Task: estimate the HSE06 result for neutral interstitial Sb (Sb_i) in In5Al3As6Sb2 (space group #1) (periodic cell with 32 atoms).
Answer: calculated HOMO-LUMO energy gap ΔE_HL 0.000 eV

Q: What does vdW-DF give for a neutral Cr antisite on the Mn site (Cr_Mn) in Mn2Cr3GaS8 (space group #166) (periodic cell with 28 atoms)?
A: The calculated HOMO-LUMO energy gap ΔE_HL is 0.000 eV.

Q: What does r²SCAN give for a W substitutional on Hf (W_Hf) in HfPdSi (space group #62) (x_W = 12.5%)?
A: The calculated HOMO-LUMO energy gap ΔE_HL is 0.000 eV.

Task: estimate the HSE06+D3(BJ) result for Hf4S5Te3 (space group Pm).
Answer: calculated HOMO-LUMO energy gap ΔE_HL 0.199 eV

Q: What does GGA-PBEsol give for a neutral As-on-In antisite (site 1 of 2) in In4Ga2P3As3 (space group P-4m2) (24-atom cell)?
A: The calculated HOMO-LUMO energy gap ΔE_HL is 0.117 eV.

Task: estimate the LDA result for BaRhO6I (space group #149).
Answer: calculated HOMO-LUMO energy gap ΔE_HL 0.685 eV

Task: estimate the HSE06 result for a Ti substitutional on Ga (Ti_Ga) in Ga2Se2Te (space group #109) (site fraction 1/16).
Answer: calculated HOMO-LUMO energy gap ΔE_HL 1.986 eV, M_tot per cell 1 μ_B and maximum local spin moment 0.897 μ_B

Q: What does r2SCAN+rVV10 give for a Ni substitutional on Ge (Ni_Ge) in CaGeO3 perovskite (space group #62) (site fraction 1/8)?
A: The calculated HOMO-LUMO energy gap ΔE_HL is 1.531 eV.

Task: estimate the HSE06 result for a Bi substitutional on Te (Bi_Te) (site 2 of 4) in BaCu6SeTe6 (space group #3) (x_Bi = 16.7%).
Answer: calculated HOMO-LUMO energy gap ΔE_HL 0.000 eV

Q: What does LDA give for a neutral vacant K site (Va_K) (site 1 of 3) in K3BiO4 (space group #2) (periodic cell with 32 atoms)?
A: The calculated HOMO-LUMO energy gap ΔE_HL is 0.050 eV.

Task: estimate the HSE06 result for Cu substituting for Zn in Ra2ZnTeO6 (space group Fm-3m) (1 in 4).
Answer: calculated HOMO-LUMO energy gap ΔE_HL 2.283 eV, M_tot per cell 1 μ_B and maximum local spin moment 0.813 μ_B

Task: estimate the PBEsol+D3(BJ) result for a Zn substitutional on Cd (Zn_Cd) (site 1 of 2) in Ba2Cd2Sb3 (space group #12) (site fraction 1/8).
Answer: calculated HOMO-LUMO energy gap ΔE_HL 0.000 eV

Q: What does BLYP+D3 give for In8P6AsSb (space group #6)?
A: The calculated HOMO-LUMO energy gap ΔE_HL is 0.028 eV.

Task: estimate the HSE06 result for a Bi substitutional on Te (Bi_Te) in Hg4S2SeTe (space group #121) (site fraction 1/4) (remark: doubtful: the moment doesn't fit the electron count, so bands are partly filled on this k-mesh).
Answer: calculated HOMO-LUMO energy gap ΔE_HL 0.000 eV, M_tot per cell 0.750 μ_B and maximum local spin moment 0.226 μ_B

Q: What does HSE06@PBE give for a neutral vacant In site (Va_In) (4-fold site) in In2GaAlO6 (space group #1) (periodic cell with 30 atoms)?
A: The calculated HOMO-LUMO energy gap ΔE_HL is 1.379 eV, the M_tot per cell is 3 μ_B and the maximum local spin moment is 0.450 μ_B.

Q: What does HSE06 give for Pb substituting for Ag in AgInSe2 (space group R-3m) (25% Pb)?
A: The calculated HOMO-LUMO energy gap ΔE_HL is 0.000 eV.

Q: What does HSE06 give for a neutral Au antisite on the Ag site (Au_Ag) (next to 4 Te) in AuAg5Te8 (space group #82) (periodic cell with 28 atoms)?
A: The calculated HOMO-LUMO energy gap ΔE_HL is 0.000 eV.

Q: What does r2SCAN-L give for a neutral vacant Ga site (Va_Ga) (next to 2 As and 2 Sb) in Ga4PAs2Sb (space group #38) (periodic cell with 32 atoms)?
A: The calculated HOMO-LUMO energy gap ΔE_HL is 0.000 eV.

Task: estimate the r²SCAN result for an O substitutional on F (O_F) in K2PdF4 (space group #123) (site fraction 1/16).
Answer: calculated HOMO-LUMO energy gap ΔE_HL 0.893 eV

Q: What does r²SCAN give for an O substitutional on N (O_N) (site 2 of 2) in In6N2P3As (space group #156) (site fraction 1/8)?
A: The calculated HOMO-LUMO energy gap ΔE_HL is 0.000 eV.

Q: What does r2SCANh give for a neutral vacant Ga site (Va_Ga) (site 3 of 4) in InGa2P3 (space group #156) (periodic cell with 36 atoms)?
A: The calculated HOMO-LUMO energy gap ΔE_HL is 0.000 eV.

Task: estimate the HSE06 result for a Pd substitutional on Co (Pd_Co) in Mn2CoAl (space group #216) (site fraction 1/8) (remark: doubtful: the moment doesn't fit the electron count, so bands are partly filled on this k-mesh).
Answer: calculated HOMO-LUMO energy gap ΔE_HL 0.000 eV, M_tot per cell 66 μ_B and maximum local spin moment 3.824 μ_B

Task: estimate the GW (G0W0@r2SCAN) result for a Si substitutional on P (Si_P) (site 2 of 2) in P2WO8 (space group #12) (site fraction 1/8).
Answer: calculated HOMO-LUMO energy gap ΔE_HL 3.137 eV

Q: What does LDA give for a neutral vacant P site (Va_P) (site 1 of 3) in In2PSb (space group #156) (periodic cell with 36 atoms)?
A: The calculated HOMO-LUMO energy gap ΔE_HL is 0.000 eV.